{"compound": "ferric oxide (Fe2O3)", "space_group": "R-3c, rhombohedral", "system": "(0001) slab, 8.8 Å thick", "method": "PBE", "remark": "doubtful: it includes the strain energy of another functional's geometry", "surface energy σ [J/m²]": 1.10, "experimental value": "Fe2O3 (haematite, R-3c): mean surface energy = 1.357 J/m² (surface free energy in vacuo)"}
{"compound": "ordered AlP0.5As0.5", "space_group": "P3m1, trigonal", "system": "(11-20) slab, 9.9 Å thick", "method": "LDA", "remark": "doubtful: it includes the strain energy of another functional's geometry", "surface energy σ [J/m²]": 0.89}
{"compound": "TiMoN2", "space_group": "P-3m1, trigonal", "system": "(10-10) slab, 7.4 Å thick", "method": "LDA", "remark": "doubtful: it includes the strain energy of another functional's geometry", "surface energy σ [J/m²]": 2.49}
{"compound": "sodium nitrite (NaNO2)", "space_group": "Imm2, orthorhombic", "system": "(1 0 0) slab, 3.5 Å thick", "method": "PET-OMat-S+D3(BJ) (machine-learned potential)", "surface energy σ [J/m²]": 0.29}